Compound, System, Functional, Remark, Result
gaseous SbPhCl2, name: dichloro(phenyl)antimony, ωB97M-V//ωB97X-D3(BJ), -, weight of C-centered 2p orbitals in the vertical-ionization hole orbital 95 %; rms radius of the orbital vacated by ionization without geometry relaxation 1.9 Å
gaseous AlCpCl2, name: dichloro(cyclopentadienyl)aluminium, ωB97M-V//ωB97X-D3(BJ), -, weight of C-centered 2p orbitals in the vertical-ionization hole orbital 77 %; weight of Cl-centered 3p orbitals in the vertical-ionization hole orbital 20 %; rms radius of the orbital vacated by ionization without geometry relaxation 2.1 Å
gaseous TiMeCl3, name: trichloro(methyl)titanium, ωB97M-V//ωB97X-D3(BJ), -, weight of C-centered 2p orbitals in the vertical-ionization hole orbital 61 %; weight of Ti-centered 3d orbitals in the vertical-ionization hole orbital 26 %; weight of H-centered 1s orbitals in the vertical-ionization hole orbital 4 %; rms radius of the orbital vacated by ionization without geometry relaxation 1.3 Å
gaseous Rh(C5Me5)(C2H4), name: (ethylene)(pentamethylcyclopentadienyl)rhodium, ωB97M-V//ωB97X-D3(BJ), -, weight of C-centered 2p orbitals in the vertical-ionization hole orbital 53 %; weight of Rh-centered 4d orbitals in the vertical-ionization hole orbital 39 %; weight of H-centered 1s orbitals in the vertical-ionization hole orbital 6 %; rms radius of the orbital vacated by ionization without geometry relaxation 2.0 Å
gaseous C2F3Cl, name: chlorotrifluoroethylene, ωB97M-V//ωB97X-D3(BJ), -, weight of C-centered 2p orbitals in the vertical-ionization hole orbital 48 %; weight of F-centered 2p orbitals in the vertical-ionization hole orbital 24 %; weight of Cl-centered 3p orbitals in the vertical-ionization hole orbital 21 %; vacated-MO fraction outside the free atoms' occupied AO shells (vertical ionization) 7 %; rms radius of the orbital vacated by ionization without geometry relaxation 1.6 Å
gaseous Ga(C5Me5), name: (pentamethylcyclopentadienyl)gallium, ωB97M-V//ωB97X-D3(BJ), -, weight of C-centered 2p orbitals in the vertical-ionization hole orbital 81 %; weight of H-centered 1s orbitals in the vertical-ionization hole orbital 10 %; weight of Ga-centered 4p orbitals in the vertical-ionization hole orbital 7 %; rms radius of the orbital vacated by ionization without geometry relaxation 2.0 Å
gaseous CH2Ph, name: benzyl radical, ωB97M-V//ωB97X-D3(BJ), -, weight of C-centered 2p orbitals in the vertical-ionization hole orbital 100 %; rms radius of the orbital vacated by ionization without geometry relaxation 2.1 Å
gaseous AlMe2(dmp), name: (3-dimethylaminopropyl)dimethylaluminium, ωB97M-V//ωB97X-D3(BJ), -, weight of C-centered 2p orbitals in the vertical-ionization hole orbital 74 %; weight of Al-centered 3p orbitals in the vertical-ionization hole orbital 10 %; weight of H-centered 1s orbitals in the vertical-ionization hole orbital 8 %; weight of C-centered 2s orbitals in the vertical-ionization hole orbital 5 %; rms radius of the orbital vacated by ionization without geometry relaxation 1.9 Å
gaseous RhCp(CO)(N2), name: carbonyl(cyclopentadienyl)(dinitrogen)rhodium, ωB97M-V//ωB97X-D3(BJ), -, weight of C-centered 2p orbitals in the vertical-ionization hole orbital 49 %; weight of Rh-centered 4d orbitals in the vertical-ionization hole orbital 39 %; weight of N-centered 2p orbitals in the vertical-ionization hole orbital 6 %; weight of O-centered 2p orbitals in the vertical-ionization hole orbital 4 %; rms radius of the orbital vacated by ionization without geometry relaxation 2.0 Å
gaseous InMe2(OH), name: hydroxodimethylindium, ωB97M-V//ωB97X-D3(BJ), -, weight of C-centered 2p orbitals in the vertical-ionization hole orbital 68 %; weight of O-centered 2p orbitals in the vertical-ionization hole orbital 13 %; weight of In-centered 5p orbitals in the vertical-ionization hole orbital 7 %; weight of H-centered 1s orbitals in the vertical-ionization hole orbital 4 %; rms radius of the orbital vacated by ionization without geometry relaxation 2.1 Å
gaseous AuMe2(PMe3), name: dimethyl(trimethylphosphine)gold, ωB97M-V//ωB97X-D3(BJ), -, weight of C-centered 2p orbitals in the vertical-ionization hole orbital 53 %; weight of Au-centered 5d orbitals in the vertical-ionization hole orbital 17 %; weight of Au-centered 6s orbitals in the vertical-ionization hole orbital 12 %; weight of C-centered 2s orbitals in the vertical-ionization hole orbital 6 %; vacated-MO fraction outside the free atoms' occupied AO shells (vertical ionization) 8 %; rms radius of the orbital vacated by ionization without geometry relaxation 2.1 Å
gaseous SnH2Me2, name: dihydridodimethyltin, ωB97M-V//ωB97X-D3(BJ), -, weight of C-centered 2p orbitals in the vertical-ionization hole orbital 69 %; weight of Sn-centered 5p orbitals in the vertical-ionization hole orbital 20 %; weight of H-centered 1s orbitals in the vertical-ionization hole orbital 6 %; rms radius of the orbital vacated by ionization without geometry relaxation 1.9 Å
gaseous Rh(C5Me5)(CO), name: carbonyl(pentamethylcyclopentadienyl)rhodium, ωB97M-V//ωB97X-D3(BJ), a ground state's spin is unsure, weight of C-centered 2p orbitals in the vertical-ionization hole orbital 47 %; weight of Rh-centered 4d orbitals in the vertical-ionization hole orbital 41 %; weight of O-centered 2p orbitals in the vertical-ionization hole orbital 5 %; weight of H-centered 1s orbitals in the vertical-ionization hole orbital 4 %; rms radius of the orbital vacated by ionization without geometry relaxation 2.0 Å
gaseous GaHMe2, name: hydridodimethylgallium, ωB97M-V//ωB97X-D3(BJ), -, weight of C-centered 2p orbitals in the vertical-ionization hole orbital 76 %; weight of Ga-centered 4p orbitals in the vertical-ionization hole orbital 11 %; weight of H-centered 1s orbitals in the vertical-ionization hole orbital 6 %; rms radius of the orbital vacated by ionization without geometry relaxation 1.9 Å
gaseous FeCp(OH), name: (cyclopentadienyl)(hydroxo)iron, ωB97M-V//ωB97X-D3(BJ), spin-contaminated, weight of C-centered 2p orbitals in the vertical-ionization hole orbital 74 %; weight of Fe-centered 3d orbitals in the vertical-ionization hole orbital 16 %; weight of O-centered 2p orbitals in the vertical-ionization hole orbital 8 %; rms radius of the orbital vacated by ionization without geometry relaxation 1.9 Å
gaseous CF, name: carbon monofluoride, ωB97M-V//ωB97X-D3(BJ), -, weight of C-centered 2p orbitals in the vertical-ionization hole orbital 84 %; weight of F-centered 2p orbitals in the vertical-ionization hole orbital 13 %; rms radius of the orbital vacated by ionization without geometry relaxation 1.1 Å